DFT results

With DFT-r2SCAN, we obtain for PtPd$_{4}$Ba (space group Cmmm, No. 65) a permittivity at 633 nm (ε1) of -6.1 and a permittivity at 633 nm (ε2) of 19.
With DFT-r2SCAN, we obtain for GaAl8 (space group I4/mmm) a permittivity at 633 nm (ε1) of -56 and a permittivity at 633 nm (ε2) of 37.
Calculations on Mg5ZnSn4 (space group P4/mmm) with DFT-r2SCAN yield a permittivity at 633 nm (ε1) of -20 and a permittivity at 633 nm (ε2) of 9.9.
Calculations on Mg$_{8}$ScY$_{2}$ (space group C2/m, No. 12) with DFT-r2SCAN yield a permittivity at 633 nm (ε1) of -9.8 and a permittivity at 633 nm (ε2) of 18.
Calculations on GaIrSr (space group P-6m2, No. 187) with DFT-r2SCAN yield a permittivity at 633 nm (ε1) of -0.22 and a permittivity at 633 nm (ε2) of 25.
Calculations on YSr$_{3}$Se$_{4}$ (space group Cmmm, No. 65) with r2SCAN+rVV10 yield a permittivity at 633 nm (ε1) of 2.4 and a permittivity at 633 nm (ε2) of 0.63.
Calculations on MgAg2Zn2 (space group C2/m) with DFT-r2SCAN yield a permittivity at 633 nm (ε1) of -16 and a permittivity at 633 nm (ε2) of 20.
Calculations on Ni$_{5}$MnGe (space group P4/mmm, No. 123) with DFT-r2SCAN yield a permittivity at 633 nm (ε1) of -2.6 and a permittivity at 633 nm (ε2) of 29.
Calculations on SnIn$_{15}$Mg$_{4}$ (space group P4/mmm, No. 123) with DFT-r2SCAN yield a permittivity at 633 nm (ε1) of -42 and a permittivity at 633 nm (ε2) of 14.
Calculations on Pt$_{3}$PdRh$_{2}$ (space group P4/mmm, No. 123) with DFT-r2SCAN yield a permittivity at 633 nm (ε1) of -26 and a permittivity at 633 nm (ε2) of 24.
With r2SCAN+rVV10, we obtain for AgTe3 (space group I4/mmm) a permittivity at 633 nm (ε1) of -10 and a permittivity at 633 nm (ε2) of 25.
Calculations on Zn$_{2}$Cu$_{3}$Y (space group P6/mmm, No. 191) with DFT-r2SCAN yield a permittivity at 633 nm (ε1) of -11 and a permittivity at 633 nm (ε2) of 6.8.
Calculations on Ru$_{4}$MoSc$_{3}$ (space group P4/mmm, No. 123) with DFT-r2SCAN yield a permittivity at 633 nm (ε1) of -1.5 and a permittivity at 633 nm (ε2) of 25.
With DFT-r2SCAN, we obtain for V$_{3}$C$_{2}$ (space group R-3c, No. 167) a permittivity at 633 nm (ε1) of -0.44 and a permittivity at 633 nm (ε2) of 25.
With DFT-r2SCAN, we obtain for ordered In$_{0.2}$Ga$_{0.6}$Al$_{0.2}$ (space group C2/m, No. 12) a permittivity at 633 nm (ε1) of -42 and a permittivity at 633 nm (ε2) of 34.
Calculations on Y4Ir3 (space group R-3m) with DFT-r2SCAN yield a permittivity at 633 nm (ε1) of -4.9 and a permittivity at 633 nm (ε2) of 19.
Calculations on Al$_{3}$PdBa (space group Cmcm, No. 63) with DFT-r2SCAN yield a permittivity at 633 nm (ε1) of -4.8 and a permittivity at 633 nm (ε2) of 14.
With DFT-r2SCAN, we obtain for AuIr$_{2}$Mg$_{6}$ (space group P-3m1, No. 164) a permittivity at 633 nm (ε1) of -4.2 and a permittivity at 633 nm (ε2) of 15.
Calculations on PtYSi (space group I4$_{1}$md, No. 109) with DFT-r2SCAN yield a permittivity at 633 nm (ε1) of -7.1 and a permittivity at 633 nm (ε2) of 13.
With DFT-r2SCAN, we obtain for CuCr$_{3}$Ta$_{2}$ (space group P6$_{3}$/mmc, No. 194) a permittivity at 633 nm (ε1) of 0.65 and a permittivity at 633 nm (ε2) of 35.
Calculations on In$_{2}$Eu$_{3}$P$_{4}$ (space group Pnnm, No. 58) with r2SCAN+rVV10 yield a permittivity at 633 nm (ε1) of 10 and a permittivity at 633 nm (ε2) of 4.0.
With DFT-r2SCAN, we obtain for AlTi$_{3}$B$_{4}$ (space group Pmmm, No. 47) a permittivity at 633 nm (ε1) of 2.7 and a permittivity at 633 nm (ε2) of 21.
Calculations on CoYBN (space group P4/nmm, No. 129) with DFT-r2SCAN yield a permittivity at 633 nm (ε1) of 3.2 and a permittivity at 633 nm (ε2) of 12.
Calculations on Ga$_{10}$RhLa$_{2}$ (space group I4/mmm, No. 139) with DFT-r2SCAN yield a permittivity at 633 nm (ε1) of -3.7 and a permittivity at 633 nm (ε2) of 30.
Calculations on Ba2PtAu6Bi (space group C2/m) with DFT-r2SCAN yield a permittivity at 633 nm (ε1) of -5.3 and a permittivity at 633 nm (ε2) of 17.
Calculations on In$_{4}$CuBa (space group Pmma, No. 51) with DFT-r2SCAN yield a permittivity at 633 nm (ε1) of -6.5 and a permittivity at 633 nm (ε2) of 31.
With DFT-r2SCAN, we obtain for Pt$_{7}$Zr (space group I4/mmm, No. 139) a permittivity at 633 nm (ε1) of -12 and a permittivity at 633 nm (ε2) of 30.
With DFT-r2SCAN, we obtain for GaNi$_{4}$B (space group Immm, No. 71) a permittivity at 633 nm (ε1) of -8.3 and a permittivity at 633 nm (ε2) of 15.
With DFT-r2SCAN, we obtain for Al$_{2}$PtAcGe (space group I4mm, No. 107) a permittivity at 633 nm (ε1) of 5.1 and a permittivity at 633 nm (ε2) of 22.
With DFT-r2SCAN, we obtain for SrPdAl9 (space group P63/mmc) a permittivity at 633 nm (ε1) of -14 and a permittivity at 633 nm (ε2) of 36.
Calculations on Ga$_{4}$Ag$_{4}$Ca$_{3}$ (space group Immm, No. 71) with DFT-r2SCAN yield a permittivity at 633 nm (ε1) of -11 and a permittivity at 633 nm (ε2) of 9.6.
With DFT-r2SCAN, we obtain for GaCuPtMg$_{3}$Y$_{3}$ (space group P-6, No. 174) a permittivity at 633 nm (ε1) of -4.3 and a permittivity at 633 nm (ε2) of 20.